compound  symmetry  functional  net magnetic moment [μB/atom]
triclinic Sr16Cu8O16(BO3)(CO3)7  P1, no. 1  r²SCAN  0.0
triclinic V4O5F7  P1, no. 1  r²SCAN+U  0.0
Ti3P  P42/n  r²SCAN  0.0
NaSr2CeS4  P2/m  r²SCAN+rVV10  0.0
orthorhombic MnTaTe2  Cmce, no. 64  r²SCAN+rVV10  0.0
tetragonal ZrTiCuIn  P4mm, no. 99  r²SCAN  0.0
orthorhombic K2AgMnBr5  Cmc21, no. 36  r²SCAN+U+rVV10  0.0
monoclinic NaCoHfS3  P21/m, no. 11  r²SCAN  0.3
Li4RuSbO6  C2  r²SCAN  0.0
K4Pa3USe8  R-3m  r²SCAN+rVV10  0.0
triclinic BaLaCoNbO6  P1, no. 1  r²SCAN+U  0.0
monoclinic K2PuZrTe4  P2/m, no. 10  r²SCAN+rVV10  0.0
YCoRh2C  P4/mmm  r²SCAN  0.0
monoclinic Ca3CeMn4O12  Pm, no. 6  r²SCAN+U  0.7
orthorhombic Sc6In5Al  Cmmm, no. 65  r²SCAN  0.0
tetragonal Sc4HfCo5  P4/mmm, no. 123  r²SCAN  0.2